Calculated properties

Calculations on neutral interstitial copper in Cd2STe in #160 (relative to the pure elements, supercell of 48 atoms) with PBEsol yield a defect formation enthalpy ΔHf of 1.48 eV. Calculations on a neutral S-on-Te antisite (next to 1 S, 3 Sb and 2 Te) in InSb3S2Te4 in P1 (30-atom cell, from the pure elements) with optB86b-vdW (remark: doubtful: it includes the strain energy of another functional's geometry) yield a defect formation enthalpy ΔHf of -0.23 eV. With r2SCAN+D4, we obtain for a neutral indium monovacancy (site 2 of 4) in In4N3As in #156 (relative to the pure elements, supercell of 32 atoms) (remark: doubtful) a defect formation enthalpy ΔHf of 3.73 eV. With PET-OMat-S (machine-learned potential), we obtain for a neutral rhodium monovacancy in CaMg2Rh in #62 (relative to the pure elements, supercell of 32 atoms) a defect formation enthalpy ΔHf of 1.56 eV.